{"formula": "InAl3As3P", "sg": "Amm2", "case": "+1.5% shear strain between [100] and [001]", "xc": "HSE06", "computed smallest direct gap [eV]": 1.825, "median energy of the optical transitions [eV]": 5.213, "energy relative to the unstrained cell [meV/atom]": 0.870, "shear stress [GPa]": 0.791}